| compound | symmetry | theory | lightness (L*) | CIE 1976 a* coordinate | b* value | CIELAB chroma |
|---|---|---|---|---|---|---|
| RuGa6 | Cmcm | r²SCAN | 83 | 1 | 1 | 1 |
| BaNi8As4 | #87 | r²SCAN | 77 | 0.00 | 4 | 4 |
| IrCuIn4 | P4/mmm | r²SCAN | 79 | 7 | 3 | 8 |
| Sr4S3 | R-3m | r²SCAN+rVV10 | 43 | -15 | 9 | 17 |
| YHf4S8 | R-3m | r²SCAN | 51 | -1 | -14 | 14 |
| Ca3Ni2Si4 | #12 | r²SCAN | 70 | 2 | 2 | 2 |
| Li2Ga | #63 | r²SCAN | 71 | 0.00 | -1 | 1 |
| Ti4SnC3 | #194 | r²SCAN | 77 | 1 | 6 | 6 |
| Ta5Ga2Sb | #69 | r²SCAN | 77 | 1 | 3 | 3 |
| Zr2Cu7 | C2/m | r²SCAN | 80 | 1 | 4 | 4 |
| Pd6GaSn | #123 | r²SCAN | 85 | 0.00 | 3 | 3 |
| Hf4InAlC2 | #187 | r²SCAN | 74 | 2 | 3 | 4 |
| Y8CN3S4 | #166 | r²SCAN | 46 | -7 | -6 | 9 |
| ScAuZn11 | #12 | r²SCAN | 82 | 3 | -4 | 5 |
| K3Au2 | Immm | r²SCAN | 50 | 14 | -9 | 17 |
| BaPdAl9 | #194 | r²SCAN | 86 | 0.00 | -2 | 2 |